Simulation summary

## polar orthorhombic ZrO₂ (space group 29) with cation-site Al at 6.25% and compensating O vacancies on 1.56% of the O sublattice, (111) layer strained biaxially by +2%, random alloy modelled by a single Zr₃₀Al₂O₆₃ SQS, no domain walls, long axis as 1 and polarization direction as 3, fluorite taken as the nonpolar reference
r2SCAN results
remark: not checked against measurements
elastic stiffness coefficient c11 (Voigt notation): 261 GPa
elastic stiffness coefficient c22 (Voigt notation): 333 GPa
elastic stiffness coefficient c33 (Voigt notation): 365 GPa
elastic stiffness coefficient c23 (Voigt notation): 115 GPa
elastic stiffness coefficient c13 (Voigt notation): 74 GPa
elastic stiffness coefficient c12 (Voigt notation): 87 GPa

## orthorhombic Pca2_1 HfO₂ with Al and Ce on 12.5% and 6.25% of the cation sites and compensating V_O on 3.12% of the O sites, stress-free, one Hf₂₆Al₄Ce₂O₆₂ SQS, monodomain, 1 = long axis, 3 = polarization direction with fluorite as the nonpolar reference
PBEsol results
remark: not checked against measurements
elastic stiffness coefficient c11 (Voigt notation): 315 GPa
elastic stiffness coefficient c22 (Voigt notation): 342 GPa
elastic stiffness coefficient c33 (Voigt notation): 336 GPa
elastic stiffness coefficient c23 (Voigt notation): 113 GPa
elastic stiffness coefficient c13 (Voigt notation): 96 GPa
elastic stiffness coefficient c12 (Voigt notation): 123 GPa

## wurtzite Al0.75Sc0.25N with In on 8.33% of the cation sites, stress-free, one quasi-random Al32Sc12In4N48 cell, single domain
r²SCAN+rVV10 results
remark: not checked against measurements
elastic stiffness coefficient c11 (Voigt notation): 314 GPa
elastic stiffness coefficient c12 (Voigt notation): 144 GPa
elastic stiffness coefficient c13 (Voigt notation): 126 GPa
elastic stiffness coefficient c33 (Voigt notation): 251 GPa
elastic stiffness coefficient c44 (Voigt notation): 96 GPa

## titanium-doped ZrO₂ in the polar Pca2_1 phase, Ti on 3.12% of cation sites, stress-free, one Zr₃₁TiO₆₄ SQS, monodomain, 1 = long axis, 3 = polarization direction with fluorite as the nonpolar reference
HSE06 results
remark: not checked against measurements
elastic stiffness coefficient c11 (Voigt notation): 317 GPa
elastic stiffness coefficient c22 (Voigt notation): 393 GPa
elastic stiffness coefficient c33 (Voigt notation): 389 GPa
elastic stiffness coefficient c23 (Voigt notation): 123 GPa
elastic stiffness coefficient c13 (Voigt notation): 84 GPa
elastic stiffness coefficient c12 (Voigt notation): 116 GPa

## Mg-doped wurtzite GaN with 12.5% cation substitution and compensating N vacancies on 4.17% of N sites, zero pressure, one Ga₄₂Mg₆N₄₆ SQS, single-domain state
r²SCAN+rVV10 results
remark: not checked against measurements
elastic stiffness coefficient c11 (Voigt notation): 302 GPa
elastic stiffness coefficient c12 (Voigt notation): 121 GPa
elastic stiffness coefficient c13 (Voigt notation): 94 GPa
elastic stiffness coefficient c33 (Voigt notation): 320 GPa
elastic stiffness coefficient c44 (Voigt notation): 79 GPa

## polar orthorhombic HfO₂ (space group 29) with cation-site Gd at 6.25% and compensating O vacancies on 1.56% of the O sublattice, (001) layer strained biaxially by +3%, random alloy modelled by a single Hf₃₀Gd₂O₆₃ SQS, no domain walls, long axis as 1 and polarization direction as 3, fluorite taken as the nonpolar reference
LDA results
remark: not checked against measurements
elastic stiffness coefficient c11 (Voigt notation): 224 GPa
elastic stiffness coefficient c22 (Voigt notation): 349 GPa
elastic stiffness coefficient c33 (Voigt notation): 329 GPa
elastic stiffness coefficient c23 (Voigt notation): 104 GPa
elastic stiffness coefficient c13 (Voigt notation): 70 GPa
elastic stiffness coefficient c12 (Voigt notation): 60 GPa

## wurtzite Al0.67Sc0.33N with Zn on 2.08% of the cation sites and Hf on 2.08% of the cation sites, stress-free, one quasi-random Al30Sc16HfZnN48 cell, single domain
HSE06 results
remark: not checked against measurements
elastic stiffness coefficient c11 (Voigt notation): 309 GPa
elastic stiffness coefficient c12 (Voigt notation): 150 GPa
elastic stiffness coefficient c13 (Voigt notation): 134 GPa
elastic stiffness coefficient c33 (Voigt notation): 200 GPa
elastic stiffness coefficient c44 (Voigt notation): 103 GPa

## wurtzite AlN with Ga on 8.33% of the cation sites and Lu on 8.33% of the cation sites, stress-free, one quasi-random Al40Ga4Lu4N48 cell, single domain
PBEsol results
remark: not checked against measurements
elastic stiffness coefficient c11 (Voigt notation): 339 GPa
elastic stiffness coefficient c12 (Voigt notation): 135 GPa
elastic stiffness coefficient c13 (Voigt notation): 113 GPa
elastic stiffness coefficient c33 (Voigt notation): 313 GPa
elastic stiffness coefficient c44 (Voigt notation): 98 GPa

## (Zn, Hf)-codoped w-AlN with Zn on 16.7% and Hf on 16.7% of cation sites, (0001) growth plane, -3% biaxial strain, one quasi-random Al₃₂Zn₈Hf₈N₄₈ simulation cell, free of domain walls
r²SCAN+rVV10 results
remark: not checked against measurements
elastic stiffness coefficient c11 (Voigt notation): 351 GPa
elastic stiffness coefficient c12 (Voigt notation): 170 GPa
elastic stiffness coefficient c13 (Voigt notation): 129 GPa
elastic stiffness coefficient c33 (Voigt notation): 337 GPa
elastic stiffness coefficient c44 (Voigt notation): 77 GPa

## wurtzite AlN with Zn on 4.17% of the cation sites and Zr on 4.17% of the cation sites, stress-free, one quasi-random Al44Zn2Zr2N48 cell, single domain
r²SCAN+rVV10 results
remark: not checked against measurements
elastic stiffness coefficient c11 (Voigt notation): 381 GPa
elastic stiffness coefficient c12 (Voigt notation): 142 GPa
elastic stiffness coefficient c13 (Voigt notation): 114 GPa
elastic stiffness coefficient c33 (Voigt notation): 351 GPa
elastic stiffness coefficient c44 (Voigt notation): 113 GPa

## La-substituted wurtzite GaN (16.7% cation-site substitution), (0001) growth plane, +1% biaxial strain, one quasi-random Ga₄₀La₈N₄₈ simulation cell, free of domain walls
LDA results
remark: not checked against measurements
elastic stiffness coefficient c11 (Voigt notation): 254 GPa
elastic stiffness coefficient c12 (Voigt notation): 119 GPa
elastic stiffness coefficient c13 (Voigt notation): 102 GPa
elastic stiffness coefficient c33 (Voigt notation): 278 GPa
elastic stiffness coefficient c44 (Voigt notation): 67 GPa

## La-substituted wurtzite Al₀.₆₇Sc₀.₃₃N (8.33% cation-site substitution), zero pressure, one Al₂₈Sc₁₆La₄N₄₈ SQS, single-domain state
HSE06 results
remark: not checked against measurements
elastic stiffness coefficient c11 (Voigt notation): 258 GPa
elastic stiffness coefficient c12 (Voigt notation): 136 GPa
elastic stiffness coefficient c13 (Voigt notation): 121 GPa
elastic stiffness coefficient c33 (Voigt notation): 211 GPa
elastic stiffness coefficient c44 (Voigt notation): 84 GPa